Ta2Nb3N5 (space group P-6m2), neutral N vacancy (site 1 of 3), 40-atom cell, from the pure elements; r2SCAN; formation energy E_f 5.06 eV
LuZrPt4 (space group C2/m, no. 12); PBE; ρ_calc 15.80 g/cm3; avg. NN distance rNN 2.827 Å; unit-cell edge length a 9.539 Å; b lattice parameter 3.558 Å; unit-cell edge length c 6.942 Å; conventional-cell β 111.0 deg
IrNiSi2 (space group Pmm2, no. 25); PBEsol; lowest ω_opt(Γ) (< 0 if imaginary) 128.4 cm⁻¹
CdZn2Te3 (space group Cm, no. 8), neutral vacancy on the Cd sublattice (V_{Cd}) (site 1 of 2), 36-atom cell, μi = μi(pure element); RPBE (remark: doubtful: it includes the strain energy of another functional's geometry); formation energy E_f 1.72 eV
TaNbO5 (space group Pmn21); PBE; computed bandgap energy 2.04 eV
WSiGe (space group Cmmm, no. 65), (010) surface plane, 15.9 Å thick film; PBE (remark: doubtful: it includes the strain energy of another functional's geometry); surface energy σ 1.68 J m⁻²
PbI2 (space group P63mc), neutral I vacancy (site 3 of 4), 36-atom cell; PBE+D3(BJ); avg. 1NN radial relaxation around the defect (+ outward, − inward) -0.273 Å; largest atomic shift in the host crystal 0.283 Å
WMo7N8 (space group P-6m2, no. 187), B substitutional on N (B_{N}) (site 4 of 4), doped with 3.12% boron; PBEsol; N(E) within ~0.4 eV of EF 0.382 states/eV per atom